Crystal, Space group, Method, Effective density of states at the valence band edge at room temperature [per cm³], Energy separation to the next valence band of the same spin [eV], Depth of the opposite-spin valence-band top below the VBM [eV]
C18H30Ni2O24Zn, "C2, No. 5", r2SCAN+U+rVV10, 9.4e+20, 0.00, 0.30